(100)-oriented Sc5Co surface [C2/m, #12], film thickness 5.1 Å by PBEsol+DMFT → largest paramagnetic-state d-shell local moment at long times 0.212 μB, maximum short-time (τ = 0) d-shell moment 1.446 μB, mass enhancement factor 1.053
Hf3WAl8 [Cm, #8], V(Hf)^0 (next to 12 Al, 1 Hf and 3 W), supercell of 36 atoms by DFT-HSE06 → density of states within about 0.4 eV of the Fermi energy 0.281 states/eV per atom
Mg2Zn4Se3Te3 [Cm], Bi substituting for Te (next to 4 Zn), 1 in 9 by DFT (LDA) → calculated largest spacing between adjacent energy levels near the Fermi level 0.545 eV, calculated energy separation between the highest filled and lowest empty states 0.000 eV
AlZn5SeTe5 [Aem2], middle pair by DFT-HSE06 → calculated largest spacing between adjacent energy levels near the Fermi level 1.560 eV, calculated energy separation between the highest filled and lowest empty states 0.000 eV